crystal	system	method	remark	result
a-In–Ga–Zn–O with cation ratio In:Ga:Zn = 2:1:2	O atom (bonded to 2 In and 1 Zn; 3.75 Å from the defect) at an O vacancy holding two H (charge +2; as one H on metal and a hydroxyl; the missing O was bonded to 2 In, 1 Ga and 1 Zn; nearest metals Zn at 1.9 Å, In at 2.2 Å, Ga at 2.4 Å, In at 2.6 Å and Zn at 3.2 Å)	r2SCAN meta-GGA	such values missed their lab check; a learned potential made the glass	quadrupole coupling C_Q of ¹⁷O 5.02 MHz; field-gradient asymmetry η 0.14
a-SiO₂ (4.1 OH/nm²)	reaction Mo(CO)6 → Mo(CO)5* + CO at a full inhibitor layer of butyltrihydroxysilane (bound by Si(nBu)(OH)3 + H* → SiC4H11O2* + H2O; 2.8 per nm²), less one molecule per cell,, supercell area of 1.45 nm²	r2SCAN+rVV10	an unconfirmed saddle; one patch of a glass that a learned potential made; the slab has a lower form	Bader charge of the reacting O atom at the transition state -1.51 e; Bader charge of the reacting Mo atom at the transition state 1.46 e; Bader charge of the reacting C atom at the transition state 1.15 e
gas-phase reaction WOF4(NMe3) → WOF4 + NMe3	-	PBE0-D3(BJ)	this method missed its lab check	bond dissociation enthalpy at 298 K 101.6 kJ/mol; reaction entropy at 298 K and 1 bar 162 J/(mol K)
fluorinated α-Al2O3(0001), with 15.3 bridging F per nm²	band of the antisymmetric Al-F stretch of F bonded to two Al (mixed with the motion of the slab's own bonds; skeletal bend at Al bonded to three F and three O; the lower in wavenumber of 2 such; 8 modes per cell), 1.4 nm² cell	r2SCAN+rVV10	such values missed their lab check in r2SCAN+rVV10; less sure, as it couples to atoms that were held	harmonic wavenumber of the band's lowest mode 503 cm-1; harmonic wavenumber of the band's highest mode 511 cm-1